DFT results

At the DFT-r2SCAN level, HfZr3Ag2 [P4mm] shows a position of the reflectivity dip of 560 nm and a dip reflectivity R_dip of 54 %.
At the DFT-r2SCAN level, tetragonal La₂Rh₄ZnGe₃ [P4̄m2, tetragonal] shows a shear modulus μ of 34.3 GPa, a Young's modulus (Y) of 94.9 GPa, a negative ratio of transverse to axial strain of 0.38, a theoretical density of 8.72 g/cm3, a bulk modulus B of 137 GPa and a universal anisotropy index A^U of 0.39.
At the r²SCAN+U+rVV10 level, tetragonal Tl₃MnCl₇ [P4/mbm, tetragonal] shows a mean energy of the filled chlorine 3p states measured from the valence band edge of -2.13 eV.
According to DFT-r2SCAN, rock-salt zirconium carbide [Fm3̄m, cubic] has a compression modulus of 231 GPa. Measurements on it find a bulk modulus of 214.2 GPa (NaCl type (B1), 298 K, porous sample, density 6.118 g/cm3).